DFT results

TbTi4N6 [Cmcm]; r2SCAN (remark: 4f moments left out); net moment 0.00 μB/atom
tetragonal As1 Hg1 Li1 O4 [I4̄]; r2SCAN; density 5.59 g/cm³; energy above competing phases 39 meV/atom; cohesive energy 3.67 eV/atom
monoclinic Mg8 Pd1 Pt2 [C2/m]; r2SCAN; shear modulus 25 GPa; Young's modulus 67 GPa
orthorhombic Ba2 Nb2 O10 Te1 [Pbca]; G0W0 with spin-orbit coupling; calculated band gap 5.60 eV
Rb3(CO3)F [R-3c]; r2SCAN; shear modulus 12 GPa; Young's modulus 31 GPa
rhombohedral B2 In1 O6 Sc1 [R3̄]; G0W0 with spin-orbit coupling; calculated band gap 6.81 eV
tetragonal Ge2 Li2 Ni1 [I4₁/amd], (103) surface plane, no spin; r2SCAN; work function 3.30 eV
GeSi2O6 [C2]; r2SCAN; volume 12.9 Å³/atom